DFT results

| Formula | Symmetry | System | Theory | Fe vacancy migration barrier along the lowest-energy path (machine-learning potential) [eV] |
|---|---|---|---|---|
| CoFe3Sc2 | #166 | ion: Fe, by: vacancy, directions: 1 | a learned potential (on structures that it relaxed and DFT didn't) | 1.00 |